formula & case & theory & remark & result \\
\hline
SiO$_2$ (amorphous, OH coverage 4.1 nm⁻²) & reaction (O)2SiHCl* + H2O → (O)2SiH(OH)* + HCl (co-reactant's ligand exchange; following O-H* + SiHCl3 → O-SiHCl2* + HCl and then O-H* + O-SiHCl2* → (O)2SiHCl* + HCl; the grafted Si is bonded to two O of the surface), 1.45 nm² supercell & transition-state theory on r2SCAN+rVV10 & this method missed its lab check on barriers; one patch of a glass that a learned potential made; the saddle may be that of another motion & common logarithm of the reaction rate in s⁻¹ per open site under 1 Torr of reactant gas at 100 °C -3.1; common logarithm of the reaction rate in s⁻¹ per open site under 1 Torr of reactant gas at 200 °C -2.3; common logarithm of the reaction rate in s⁻¹ per open site under 1 Torr of reactant gas at 300 °C -1.7; common logarithm of the reaction rate in s⁻¹ per open site under 1 Torr of reactant gas at 400 °C -1.3; decadic logarithm of the unimolecular rate constant (s⁻¹) for reaction of the adsorbed complex at 100 °C -0.3; decadic logarithm of the unimolecular rate constant (s⁻¹) for reaction of the adsorbed complex at 200 °C 1.9 \\
OH-Si(111) (every atop Si site bearing one OH) & etch step (*Si)3Si(OH) + HCl(g) → (*Si)2SiCl(OH) + *SiH (HCl breaking the Si-Si back bond), 1.15 nm² surface cell & transition-state theory on rev-vdW-DF2//r2SCAN+rVV10 & r2SCAN+rVV10 missed its lab check on barriers; a higher saddle may lie on the way; a lower path may exist; the saddle covers only a later part of the step & log10 of the elementary-step rate per free surface site in s⁻¹ from the gas at p = 1 Torr and T = 25 °C -10.7; log10 of the elementary-step rate per free surface site in s⁻¹ from the gas at p = 1 Torr and T = 250 °C -5.1; log10 of the elementary-step rate per free surface site in s⁻¹ from the gas at p = 1 Torr and T = 600 °C -1.9; decadic logarithm of the barrier-crossing rate constant in s⁻¹ from the adsorbed state at 25 °C -9.4; decadic logarithm of the barrier-crossing rate constant in s⁻¹ from the adsorbed state at 250 °C 0.3; decadic logarithm of the barrier-crossing rate constant in s⁻¹ from the adsorbed state at 600 °C 5.5 \\
H-Ge(111) surface with each top Ge atom singly terminated & etch step (*Ge)GeH2(OH) + HF(g) → *GeH + GeH2F(OH)(g) (HF breaking the last Ge-Ge back bond), 1.25 nm² surface cell & transition-state theory on HSE06-D3(BJ)//r2SCAN+rVV10 with a ωB97M-V cluster correction & r2SCAN+rVV10 missed its lab check on barriers & log10 of the elementary-step rate per free surface site in s⁻¹ from the gas at p = 1 Torr and T = 25 °C -24.6; log10 of the elementary-step rate per free surface site in s⁻¹ from the gas at p = 1 Torr and T = 250 °C -12.8; log10 of the elementary-step rate per free surface site in s⁻¹ from the gas at p = 1 Torr and T = 600 °C -6.4; decadic logarithm of the barrier-crossing rate constant in s⁻¹ from the adsorbed state at 25 °C -22.6; decadic logarithm of the barrier-crossing rate constant in s⁻¹ from the adsorbed state at 250 °C -7.6; decadic logarithm of the barrier-crossing rate constant in s⁻¹ from the adsorbed state at 600 °C 0.4 \\
β-Si$_3$N$_4$(10-10) (NH$_2$: 4.5 nm⁻², NH: 4.5 nm⁻²) & etch step (*N)3Si(NH2) + HF(g) → (*N)2SiF(NH2) + *NH (HF breaking the Si-N back bond), 1.32 nm² surface cell & transition-state theory on HSE06-D3(BJ)//r2SCAN+rVV10 & r2SCAN+rVV10 missed its lab check on barriers; a higher saddle may lie on the way & log10 of the elementary-step rate per free surface site in s⁻¹ from the gas at p = 1 Torr and T = 250 °C -7.3; log10 of the elementary-step rate per free surface site in s⁻¹ from the gas at p = 1 Torr and T = 600 °C -3.3; decadic logarithm of the barrier-crossing rate constant in s⁻¹ from the adsorbed state at 25 °C -18.2; decadic logarithm of the barrier-crossing rate constant in s⁻¹ from the adsorbed state at 250 °C -4.9; decadic logarithm of the barrier-crossing rate constant in s⁻¹ from the adsorbed state at 600 °C 2.2 \\
H/Si$_{0.5}$Ge$_{0.5}$(100)-(2×1) at a coverage of one H on each dimer atom & etch step (*Si)GeF3 + HF(g) → *SiH + GeF4(g) (HF breaking the last Ge-Si back bond; once the site has reacted with 2 HF), reacting Ge initially has nearest neighbors F at 1.73, 1.75 and 1.75 Å and Si at 2.39 Å and loses its bond to the one at 2.39 Å, 1.22 nm² cell & transition-state theory on RPBE//r2SCAN+rVV10 & r2SCAN+rVV10 missed its lab check on barriers; one random arrangement of the alloy & log10 of the elementary-step rate per free surface site in s⁻¹ from the gas at p = 1 Torr and T = 25 °C -30.0; log10 of the elementary-step rate per free surface site in s⁻¹ from the gas at p = 1 Torr and T = 250 °C -15.9; log10 of the elementary-step rate per free surface site in s⁻¹ from the gas at p = 1 Torr and T = 600 °C -8.3 \\
otherwise H-terminated 4H-SiC(000-1) & reaction H2O(g) → OH* + H* (dissociative adsorption) at two neighbouring top atoms (bare C and bare C), 0.98 nm² surface cell & transition-state theory on RPBE//r2SCAN+rVV10 & r2SCAN+rVV10 missed its lab check on barriers; a lower path may exist; a spin crossing wasn't calculated; its electronic state is in doubt & common logarithm of the barrier-crossing frequency per free site, in s⁻¹, from the gas at 1 Torr and 1100 °C 1.3; common logarithm of the barrier-crossing frequency per free site, in s⁻¹, from the gas at 1 Torr and 1350 °C 1.7; common logarithm of the barrier-crossing frequency per free site, in s⁻¹, from the gas at 1 Torr and 1600 °C 2.1 \\